Computed values

## La3LuNa4O4 (space group I4mm)
DFT (PBEsol) results
incompressibility: 20 GPa

## Nb2HgCl6 (space group C2/m)
HSE06+D3(BJ) results
computed Eg: 0.00 eV

## Ag2ZnSiS2Te2 (space group Fmm2)
DFT (PBEsol) results
mean density of states in a window of roughly ±0.4 eV centred on EF: 0.082 states/eV per atom

## V2Au (space group C2/m), -2.4% [001] uniaxial strain
r2SCAN meta-GGA results
remark: without LO-TO splitting
highest-frequency Γ mode without LO–TO splitting: 309 cm^-1

## TaSi2C3 (space group I-4m2)
optB88-vdW results
atomic volume: 11.8 Å3/atom

## NiAs-type beryllium telluride (space group P63/mmc)
HSE06 hybrid DFT results
mean density of states in a window of roughly ±0.2 eV centred on EF: 0.092 states/eV per atom

## TiNbMg (space group Imm2)
r2SCAN meta-GGA results
bulk resistivity at room temperature: 29.6 μΩ·cm

## Y4Zr (space group I4/m)
HISS results
mean density of states in a window of roughly ±0.2 eV centred on EF: 1.094 states/eV per atom